Formula  Space group  Method  Result
BaZrMoN4  #11  DFT (r2SCAN)  mean Bader basin volume (Ba) 26.8 Å³; mean Bader basin volume (Zr) 11.6 Å³; mean Bader basin volume (Mo) 11.3 Å³; mean Bader basin volume (N) 17.1 Å³
C14H10O2N2Cl2  #2  r2SCAN+rVV10  nearest neighbours (H–N) 1.02 Å; nearest neighbours (C–H) 1.08 Å; nearest neighbours (C–O) 1.24 Å; nearest neighbours (C–C) 1.39 Å; nearest neighbours (C–Cl) 1.74 Å
Hf2Zr3P2Te4  R-3m  r2SCAN+rVV10  field gradient Vzz (Hf) -7.23 ×10²¹ V/m²; field gradient's asymmetry (Hf) 0.00; quadrupole coupling size (Hf) 589 MHz; highest NQR line (Hf) 126 MHz
Na3Mo(PO4)2  #164  r2SCAN+U  net magnetic moment 0.00 μB per atom
ThMg2  #227  DFT (r2SCAN)  permittivity at 633 nm (ε1) -19; permittivity at 633 nm (ε2) 32
CsCeF5  P21/c  DFT (r2SCAN)  electrons per atom (filled shells, F 2p) 5.5; band centre from the valence band top (filled shells, F 2p) -1.23 eV
VNi14Al  #123  DFT (r2SCAN)  quadrupole coupling size (Al) 0.143 MHz; highest NQR line (Al) 0.043 MHz
Sc4AsS4  #87  DFT (r2SCAN)  elastic constant (C11) 161 GPa; elastic constant (C12) 26.9 GPa; elastic constant (C13) 36.9 GPa; elastic constant (C33) 193 GPa; elastic constant (C44) 44.8 GPa; elastic constant (C66) 49.6 GPa
BaMg6Ga4  #187  DFT (r2SCAN)  interband ε2 (3 eV) 14; interband ε2 (5 eV) 2.5
Mg4Pt7Ga6  Im-3m  DFT (r2SCAN)  electrons per atom (filled shells, Pt 5d) 9.1; band centre from the Fermi level (filled shells, Pt 5d) -3.48 eV; electrons per atom (filled shells, Ga 4s) 1.3; band centre from the Fermi level (filled shells, Ga 4s) -6.76 eV; electrons per atom (filled shells, Ga 4p) 2.5; band centre from the Fermi level (filled shells, Ga 4p) -3.56 eV
KCeAlS4  P21/m  r2SCAN+rVV10 shifted to the HSE06 gap  calculated onset above band gap 0.01 eV; onset of direct absorption at 10 per μm 1.99 eV; direct absorption at 589 nm 19 per μm; efficiency of an ideal solar cell 0.5 μm thick by direct absorption 33.1 %
C12H6CdF2N2O4  C2/c  r2SCAN+rVV10  electrons per atom (filled shells, N 2p) 3.6; band centre from the valence band top (filled shells, N 2p) -4.07 eV; electrons per atom (filled shells, H 1s) 0.7; band centre from the valence band top (filled shells, H 1s) -5.91 eV; electrons per atom (filled shells, F 2p) 5.3; band centre from the valence band top (filled shells, F 2p) -5.68 eV